Simulation summary

GaS₅SbSr₂ (Cmc2₁, No. 36) was studied in r2SCAN, where its splitting of the top two valence bands equals 0.09 eV. Within r2SCAN, Ag₄YZr (P4/mmm, No. 123) is found to have a mean atomic volume of 20.0 Å³/atom. AuNi₄Tm (F-43m, No. 216) was studied in r2SCAN, where its magnetic ordering temperature in the mean-field approximation with 4f moments omitted equals 203 K, its Weiss temperature neglecting the 4f magnetic moments equals 203 K and its spin wave (SW) bandwidth WSW equals 507 meV. BiCs₃F₆ (P2₁/c, No. 14) was studied in r2SCAN, where its effective mass of electrons equals 2.20 m_0. Within r2SCAN, GaMg₃Rh₄ (P4/mmm, No. 123) (remark: metallic, and in good metals electrons carry most of the heat) is found to have a K/G of 1.90, a vl of 5.58 km s⁻¹, a transverse elastic wave velocity vt of 3.11 km s⁻¹, a vm of 3.46 km s⁻¹, a Debye temp. of 424 K and a minimum lattice thermal conductivity of 1.1 W/m·K. Within r2SCAN, C₃Mo₂P₃Ti₄ (C2/c, No. 15) is found to have a Mo-site Vzz of 2.06 ×10²¹ V/m², an EFG asymmetry parameter η at the Mo site of 0.86, a size of the Mo NMR quadrupolar coupling CQ of 1.09 MHz and a maximum molybdenum nuclear quadrupole resonance (NQR) frequency of 0.296 MHz. Within r2SCAN, AlNi₈Zr₃ (R3m, No. 160) is found to have a product of resistivity and electron mean free path along the least favourable axis of 17.5 ×10⁻¹⁶ Ω m² and a spin polarization of the current of 21 %. Within r2SCAN, NaP₂RhTc (I-4m2, No. 119) is found to have a reflectivity (450 nm) of 44 %, a reflectivity (550 nm) of 49 %, a reflectivity (633 nm) of 45 % and a reflectivity (650 nm) of 44 %. Within r2SCAN, Nb5As4 (I4/m) is found to have a L* of 75, an a* of 3, a CIE b* of 2 and a C* of 3. NiO₆Ta₂ (Pbcn, No. 60) was studied in r2SCAN+U, where its size of the Ta NMR quadrupolar coupling CQ equals 1224 MHz and its maximum tantalum nuclear quadrupole resonance (NQR) frequency equals 256 MHz. Within r2SCAN+rVV10, BiMg (C2/m, No. 12) is found to have a reflectivity (450 nm) of 46 %, a reflectivity (550 nm) of 47 %, a reflectivity (633 nm) of 58 % and a reflectivity (650 nm) of 60 %. O₆SrTa₂ (Pnma, No. 62) was studied in r2SCAN + SOC, where its spin-orbit-induced spin splitting in the valence band equals 0.00 meV, its valence-band spin-splitting strength αv equals 0.00 eV Å, its conduction band spin-splitting energy equals 0.00 meV and its k-linear conduction-band spin-splitting coefficient equals 0.00 eV Å.